Computed values

GW (G0W0@PBE) gives Zn2SSe (P-4m2) a theoretical E_gap of 2.53 eV. PBE predicts that Si6GeSn5 (P3m1) (-1% biaxial strain in the (0001) plane) has a theoretical E_gap of 0.00 eV. r²SCAN+rVV10 gives LiHgO (C2/c) (at 2.5 GPa) a theoretical E_gap of 1.69 eV. HSE06@PBE gives rhombohedral CdO₃Sn (-1% (0001) biaxial strain) a theoretical E_gap of 2.78 eV. In experiments on unstrained CdO3Sn (ilmenite, R-3), the band gap is 3.07 eV.